DFT results

r²SCAN+U run on garnet-type Fe₂Ca₃Ge₃O₁₂ finished: Fe 3d PDOS per atom integrated over occupied states = 5.6, DOS-weighted average of E − E_VBM over occupied Fe 3d states = -5.47 eV, Ge 4s PDOS per atom integrated over occupied states = 0.5, DOS-weighted average of E − E_VBM over occupied Ge 4s states = -7.05 eV, Ge 4p PDOS per atom integrated over occupied states = 1.0, DOS-weighted average of E − E_VBM over occupied Ge 4p states = -3.96 eV
r²SCAN run on strontium dialuminate [#15] finished: Al 3p PDOS per atom integrated over occupied states = 0.7, DOS-weighted average of E − E_VBM over occupied Al 3p states = -3.57 eV, O 2p PDOS per atom integrated over occupied states = 5.2, DOS-weighted average of E − E_VBM over occupied O 2p states = -2.59 eV
r²SCAN+rVV10 run on potassium trichlorostannate [#161] finished: K 3p PDOS per atom integrated over occupied states = 6.0, DOS-weighted average of E − E_VBM over occupied K 3p states = -12.49 eV, Sn 5s PDOS per atom integrated over occupied states = 1.9, DOS-weighted average of E − E_VBM over occupied Sn 5s states = -4.41 eV, Sn 5p PDOS per atom integrated over occupied states = 1.5, Cl 3p PDOS per atom integrated over occupied states = 5.5
r²SCAN run on Cu₂AgGeS₄ [#121] finished: Ge 4p PDOS per atom integrated over occupied states = 2.2, S 3p PDOS per atom integrated over occupied states = 4.7, occupied S 3p band center relative to the Fermi level = -3.67 eV
r²SCAN run on SnRh₂LaAs [#129] finished: Sn 5s PDOS per atom integrated over occupied states = 1.3, occupied Sn 5s band center relative to the Fermi level = -7.91 eV, Sn 5p PDOS per atom integrated over occupied states = 2.6, occupied Sn 5p band center relative to the Fermi level = -2.96 eV, As 4s PDOS per atom integrated over occupied states = 1.5, occupied As 4s band center relative to the Fermi level = -11.74 eV
r²SCAN+rVV10 run on C₁₂H₂₈N₁₂O₂ [#2] finished: N 2p PDOS per atom integrated over occupied states = 3.2, DOS-weighted average of E − E_VBM over occupied N 2p states = -4.09 eV
r²SCAN run on Sn₂GaBa [#11] finished: Sn 5s PDOS per atom integrated over occupied states = 1.5, occupied Sn 5s band center relative to the Fermi level = -7.42 eV, Sn 5p PDOS per atom integrated over occupied states = 2.9, occupied Sn 5p band center relative to the Fermi level = -2.82 eV
r²SCAN+rVV10 run on PdLa₄Se₃ [#13] finished: Se 4p PDOS per atom integrated over occupied states = 4.4, occupied Se 4p band center relative to the Fermi level = -4.24 eV
r²SCAN run on Ga₄Pd₂Ba₃ [#187] finished: Ga 4p PDOS per atom integrated over occupied states = 2.5, occupied Ga 4p band center relative to the Fermi level = -2.00 eV
r²SCAN run on In₂Au₃Ag₂ [#12] finished: Ag 4d PDOS per atom integrated over occupied states = 9.8, occupied Ag 4d band center relative to the Fermi level = -4.83 eV, Au 5d PDOS per atom integrated over occupied states = 9.7, occupied Au 5d band center relative to the Fermi level = -4.75 eV, In 5s PDOS per atom integrated over occupied states = 1.4, occupied In 5s band center relative to the Fermi level = -5.71 eV
r²SCAN+U run on Sr8Fe8O23 [I4/mmm] finished: Fe 3d PDOS per atom integrated over occupied states = 5.6, occupied Fe 3d band center relative to the Fermi level = -5.97 eV, O 2p PDOS per atom integrated over occupied states = 5.1, occupied O 2p band center relative to the Fermi level = -2.65 eV
r²SCAN+U run on Mo₂PaAcO₈ [#82] finished: Ac 6d PDOS per atom integrated over occupied states = 1.1, DOS-weighted average of E − E_VBM over occupied Ac 6d states = -4.57 eV, Ac 5f PDOS per atom integrated over occupied states = 0.5, DOS-weighted average of E − E_VBM over occupied Ac 5f states = -3.83 eV, Pa 6d PDOS per atom integrated over occupied states = 1.5, DOS-weighted average of E − E_VBM over occupied Pa 6d states = -5.13 eV